We ran rVV10 on MnBr2 (space group C2/m) and found that its largest spin moment on one atom is 4.382 μB. In the lab, MnBr2 (CdI2 type, P-3m1) shows an ordered moment of 5 μB (for Mn).